Simulation summary

According to ωB97X-D3(BJ), the reactant complex of the gas-phase ligand exchange TaH3(CH3O)2 + BH3 → TaH4(CH3O) + BH2OCH3 (singlet) has a distance between the Ta and O atoms whose bond is broken in the reaction of 1.86 angstrom, a Mayer bond order of the Ta–O bond broken in the reaction of 1.17, a distance between the B and H atoms whose bond is broken in the reaction of 1.26 angstrom, a Mayer bond order of the B–H bond broken in the reaction of 0.64, a r_Ta–H (bond formed during the reaction) of 2.03 angstrom and a Ta–H Mayer BO (bond made in the reaction) of 0.30.
According to ωB97X-D3(BJ), the homogeneous gas-phase protolytic reaction between Ta(CH3O)3(NH2)2 and NH3 producing Ta(CH3O)2(NH2)3 and CH3OH has a Ta–O bond distance (reacting bond, first reactant) of 1.90 angstrom, a Mayer bond order of the reacting Ta-O bond in the first reactant of 1.07, a Hirshfeld charge of Ta in the first reactant of 0.80 e, a H–N bond length (reacting bond, second reactant) of 1.01 angstrom and a Mayer bond order (MBO) of the reactive H–N bond in the second reactant of 1.00.
At the ωB97X-D3(BJ) level, the gas-phase protolysis Ta((CH3)3CN)(N(CH3)2)3 + CH3CH(CH3)OH → Ta(CH3CH(CH3)O)((CH3)3CN)(N(CH3)2)2 + HN(CH3)2 shows a d(Ta–O) of the new bond in the first product of 1.92 angstrom, a MBO(Ta–O) for the new bond in the first product of 1.03, a Hirshfeld stockholder charge on the first product's tantalum atom of 0.69 e, a distance between the newly bonded H and N atoms in the second product of 1.01 angstrom and a MBO(H–N) for the new bond in the second product of 0.98.
At the ωB97X-D3(BJ) level, the vapor-phase ligand metathesis of Ta(CH3O)5 with SiH2Cl2 giving Ta(CH3O)4Cl and SiH2ClOCH3 shows a Ta–O bond distance (reacting bond, first reactant) of 1.92 angstrom, a Mayer bond order of the reacting Ta-O bond in the first reactant of 1.05, a Hirshfeld charge of Ta in the first reactant of 0.87 e, a Si–Cl bond length (reacting bond, second reactant) of 2.04 angstrom, a Mayer bond order (MBO) of the reactive Si–Cl bond in the second reactant of 1.18 and a Si Hirshfeld charge (reactant 2) of 0.35 e.
According to ωB97X-D3(BJ), the homogeneous gas-phase protolytic reaction between TaH(CH3O)4 and H2 producing TaH2(CH3O)3 and CH3OH has a Ta–O bond distance (reacting bond, first reactant) of 1.91 angstrom, a Mayer bond order of the reacting Ta-O bond in the first reactant of 1.06, a Hirshfeld charge of Ta in the first reactant of 0.78 e, an interatomic distance of the second reactant's H–H bond involved in the reaction of 0.76 angstrom and a Mayer bond index of the reacting H–H bond of the second reactant of 1.00.